Computed values

Calculations on the reaction [C6H6N]* + Hf(OiPr)4 → OiPr* + [C6H6N]Hf(OiPr)3 (Hf(OiPr)4 = tetraisopropoxohafnium) at a full inhibitor layer of aniline (bound by aniline + OH* → C6H6N* + H2O; 4.2 per nm²) on amorphous HfO₂ with 6.7×10¹⁴ OH/cm² (in-plane cell area 1.19 nm²) with rev-vdW-DF2//r²SCAN+rVV10 (remark: not checked against measurements; from a constrained structure, not a true saddle; one patch of a glass that a learned potential made) yield a saddle-point energy relative to the isolated reactants of 0.97 eV.
With transition-state theory on optB88-vdW//r²SCAN+rVV10, we obtain for H2 adsorbed on a full inhibitor layer of trimethoxy(propyl)silane (bound by Si(nPr)(OMe)3 + H* → SiC5H13O2* + CH4O; 1.8 per nm²) on TiN(111) terminated by a full O overlayer where the next N plane would sit, with one H per three O (lateral cell area 1.62 nm², under 10 Pa of gas) (remark: r2SCAN+rVV10 missed its lab check on layers' densities and losses) a log10(θ) at adsorption-desorption equilibrium for the intact molecule, 250 °C, reactions ignored of -7.2.